Q: What does SOGGA give for a (110) slab of Ag3 Au1 Y2 [P4mm] (5.2 Å thin film)?
A: The electronic density of states near the Fermi level (within about 0.2 eV) is 0.859 states/eV per atom.